{"compound": "HfZrCoSi2", "space_group": "C2/m, monoclinic", "method": "MACE-MPA-0 (machine-learned potential)", "volume [Å³/atom]": 15.7}
{"compound": "EuNiSi2", "space_group": "Cmcm", "system": "(001) surface, 6.0 Å film", "method": "PBEsol", "remark": "not the ground state", "work function [eV]": 3.93}
{"compound": "YCu2As2", "space_group": "P-3m1", "method": "PET-OMat-S (machine-learned potential)", "volume [Å³/atom]": 18.8}
{"compound": "TaZn3", "space_group": "P63/mmc", "system": "Mn substituting for Ta (site 2 of 2), 1 in 12", "method": "r2SCAN", "substitution energy [eV]": 0.53}
{"compound": "La2CoIr3", "space_group": "R-3m", "method": "HSE06", "formation energy [eV/atom]": -0.50}
{"compound": "GeS2", "space_group": "P4_2/nmc, tetragonal", "method": "MS2", "computed widest gap near the Fermi level [eV]": 1.696, "computed gap between filled and empty levels [eV]": 1.696, "experiment": "GeS2 (phase not stated): band gap 3.4 eV"}
{"compound": "SrVO3", "space_group": "P2_1/m, monoclinic", "system": "(010) facet, film thickness 7.9 Å", "method": "LDA", "electron affinity [eV]": 2.46}
{"compound": "Ti3GaC", "space_group": "C2/m", "method": "r²SCAN+rVV10", "density of states within about 0.4 eV of the Fermi level [states/eV per atom]": 0.688}